| Formula | Symmetry | Case | Theory | Remark | γ_surf [J m-2] | measured |
|---|---|---|---|---|---|---|
| SnSc2N | P6_3/mmc | (11-20) slab, film thickness 4.9 Å | HSE06 | doubtful: it includes the strain energy of another functional's geometry | 1.51 | - |
| Co2HfSc | P4/mmm | (110) slab, film thickness 8.8 Å | PBEsol | - | 1.87 | - |
| Pt7Ti | I4/mmm | (100) slab, film thickness 7.8 Å | r2SCAN | - | 2.21 | - |
| In3Zr2Sc | Cmmm | (010) slab, film thickness 13.3 Å | HSE06 | doubtful: it includes the strain energy of another functional's geometry | 1.45 | - |
| Zn2AuMg | I-4m2 | (100) slab, film thickness 6.1 Å | HSEsol+SOC | doubtful: it includes the strain energy of another functional's geometry | 1.11 | - |
| Al3Cu2Sr4 | C2/m | (110) slab, film thickness 15.5 Å | BEEF-vdW | doubtful: it includes the strain energy of another functional's geometry | 0.72 | - |
| B1 YSb | - | (001) slab, film thickness 12.2 Å | PBEsol | - | 0.64 | - |
| AgLaO | P4/nmm | (100) slab, film thickness 10.0 Å | HISS+SOC | doubtful: it includes the strain energy of another functional's geometry | 0.78 | - |
| LaTl5S4 | C2/m | (100) surface, 16.6 Å film | HSE06 | - | 0.04 | - |
| Al3Cu2Ta3 | P3m1 | (11-20) slab, film thickness 4.4 Å | PET-OMAD-S (machine-learned potential) | - | 1.65 | - |
| Ru2ScKO6 | Imm2 | (100) slab, film thickness 5.6 Å | r2SCAN | - | 0.87 | - |
| ZnCu2PdY4 | R-3m | (11-20) slab, film thickness 4.9 Å | PBEsol | - | 1.16 | - |
| Sn2InAu4 | Pbam | (010) slab, film thickness 15.6 Å | r2SCAN+SOC | doubtful: it includes the strain energy of another functional's geometry | 0.65 | - |
| CuPt | I4_1/amd | (001) slab, film thickness 9.5 Å | PET-OMat-S (machine-learned potential) | - | 1.76 | - |
| VNbO4 | Cmm2 | (100) surface, 9.9 Å film | BEEF-vdW | doubtful: it includes the strain energy of another functional's geometry | 0.86 | - |
| VNi2Zn | P4/mmm | (110) surface, 7.2 Å film | LDA | doubtful: it includes the strain energy of another functional's geometry | 2.62 | - |
| Nb5Ru6Pd | Immm | (001) surface, 12.7 Å film | LDA | doubtful: it includes the strain energy of another functional's geometry | 2.99 | - |
| TiTa6W5 | Immm | (001) surface, 20.5 Å film | r2SCAN | - | 3.01 | - |
| RhCaP | P2_13 | (001) slab, film thickness 9.2 Å | r2SCAN | - | 1.39 | - |
| AlSiP3 | Pnma | (001) slab, film thickness 12.1 Å | PBEsol | - | 0.80 | - |
| Ta3WMo2 | Cmmm | (100) surface, 9.2 Å film | r2SCAN | - | 2.77 | - |
| Ca2Ag | I4/mcm | (101) surface, 12.2 Å film | PBEsol | - | 0.60 | - |
| CuPd7As2 | I4/mmm | (100) slab, film thickness 7.9 Å | HSEsol | doubtful: it includes the strain energy of another functional's geometry | 1.27 | - |
| SnAgSc | P-6m2 | (11-20) slab, film thickness 9.3 Å | PBEsol | - | 1.21 | - |
| Mg5Au6Ga | Immm | (001) surface, 6.9 Å film | MACE-MPA-0 (machine-learned potential) | - | 0.75 | - |
| Pb3Mg2S3Se2 | R-3m | (11-20) slab, film thickness 8.0 Å | AM05 | doubtful: it includes the strain energy of another functional's geometry | 0.43 | - |
| SnSi3C | Imm2 | (010) slab, film thickness 3.8 Å | PBEsol | - | 1.03 | - |
| Fe | P6/mmm | (11-20) surface, 7.6 Å film | SevenNet-l3i5 (machine-learned potential) | - | 1.54 | Fe (bcc, Im-3m): mean surface energy 2.1 J/m² |
| InPt5 | Cmmm | (010) slab, film thickness 17.9 Å | r2SCAN | - | 1.96 | - |
| NH4At | P-43m | (110) slab, film thickness 9.2 Å | HSE06 | - | 0.12 | - |
| MoCuO4-III | P-1 | (010) slab, film thickness 4.8 Å | PBEsol+SOC | not the ground state; doubtful: it includes the strain energy of another functional's geometry | 0.38 | - |
| NiCu2Zn3 | P-3m1 | (10-10) surface, 10.6 Å film | BEEF-vdW | doubtful: it includes the strain energy of another functional's geometry | 1.38 | - |